a-HfO2 (6.7 OH/nm²), reaction O-H* + Hf(NMe2)4 → O-Hf(NMe2)3* + HNMe2 (Hf(NMe2)4 = tetrakis(dimethylamido)hafnium) at a full inhibitor layer of 1,2-ethanedithiol (bound by ethanedithiol + OH* → C2H5S2* + H2O; 3.3 per nm²), lateral cell area: 1.19 nm²; optB88-vdW//r2SCAN+rVV10 (remark: not checked against measurements; a surface atom is drawn up, over an unknown barrier; one patch of a glass that a learned potential made); ΔE_rxn (separated reactants → adsorbed products) -1.23 eV; reaction energy including product desorption, relative to the separated reactants -0.33 eV
bare Cu(100), reaction [C4H9S]* + Ru(EtCp)2 → EtCp* + [C4H9S]Ru(EtCp) (Ru(EtCp)2 = bis(ethylcyclopentadienyl)ruthenium) at a full inhibitor layer of butanethiol (bound by BuSH → C4H9S* + ½ H2; 5.9 per nm²), 1.01 nm² cell; rev-vdW-DF2//r2SCAN+rVV10 (remark: not checked against measurements; a surface atom is drawn up, over an unknown barrier; an inhibitor lifts off the surface, over an unknown barrier; from a constrained structure, not a true saddle); TS energy relative to separated reactants 4.24 eV
bare W(110) slab, reaction Hf(MeCp)2Me2 → Hf(MeCp)Me2* + MeCp* (Hf(MeCp)2Me2 = dimethylbis(methylcyclopentadienyl)hafnium) at a full inhibitor layer of aniline (bound by aniline → C6H6N* + ½ H2; 2.7 per nm²), lateral cell area: 1.48 nm²; optB88-vdW//r2SCAN+rVV10 (remark: not checked against measurements; from a constrained structure, not a true saddle; the inhibitors move aside, over an unknown barrier); TS energy relative to separated reactants 5.24 eV; activation barrier relative to the adsorbed state 6.27 eV
(101) surface of α-cristobalite SiO2 at a coverage of 4.9 OCH3 nm⁻², reaction OMe* + MoOCl4 → Cl* + MoOCl3(OMe), 1.63 nm² surface unit cell, gas-phase pressure of 10 Pa; transition-state theory on HSE06-D3(BJ)//r2SCAN+rVV10 (remark: r2SCAN+rVV10 missed its lab check on sticking probabilities); Arrhenius activation energy at 250 °C, relative to the adsorbed state 1.39 eV; log10 of the first-order rate constant for reaction of the adsorbed species, in s⁻¹, at 250 °C -1.5; log kb (base 10, backward reaction, s⁻¹) at 250 °C 1.2; log10 of the reaction probability per impingement at T = 250 °C -12.7